Calculated properties

r2SCAN run on CdZnO2 in Pna21, (100) surface, ending in CdZnO over O, from the bulk band edges finished: ionization potential (IP) = 5.83 eV
r2SCAN run on SnAuSm (101̄0) in P6₃mc, #186, terminated by half a layer of Sm, with AuSn beneath finished: outward relaxation of surface Sm atoms relative to the slab center = -0.49 angstrom
HSE06 run on AgYBaSe₃ in Cmcm, #63, Y vacancy finished: (0/+) defect level above the top of the valence band = 0.28 eV, (0/+) defect level below the bottom of the conduction band = 1.79 eV, (3-/2-) defect level above the top of the valence band = 0.86 eV, (3-/2-) defect level below the bottom of the conduction band = 1.21 eV
r2SCAN run on Al₅Ru₆Mo (001) in Immm, #71, Ru₂Al₂-terminated, with MoRu₂Al beneath finished: mean tensile surface stress (τ_11 + τ_22)/2 = 2.3 N/m
r2SCAN run on antiperovskite SnY₃C, neutral Sn vacancy, Sn-rich finished: E_form = 4.79 eV
r²SCAN+rVV10 run on NaTcCl5 in C2/c finished: nearest-neighbour bond length d(Tc–Cl) = 2.32 angstrom, nearest-neighbour bond length d(Na–Cl) = 2.77 angstrom
r²SCAN+rVV10 run on CdAg₂GeTe₂Se₂ in C2, #5 finished: calculated E_g^dir (with SOC) = 0.22 eV
r²SCAN+rVV10 with HSE06 band edges run on MgCaSrSbAs in Cmc2₁, #36, As vacancy finished: (+/2+) defect level above the top of the valence band = 0.19 eV, (+/2+) defect level below the bottom of the conduction band = 1.37 eV, (0/+) defect level above the top of the valence band = 1.21 eV, (0/+) defect level below the bottom of the conduction band = 0.35 eV